Formula & System & Method & Remark & Energy of the transition state relative to the neutral passivated site alone and a hole at the valence edge of Ge [eV] \\
\hline
Ge dangling bond with two Ge and one O back bonds near the Ge(001)/GeO$_2$ interface & 0.9 Å into the Ge from interface 1, total charge +1, reaction: Ge-H → bare Ge + H in a nearby bond & DFT-HSE06 & one path at one site in one model; not checked against measurements & 2.19 \\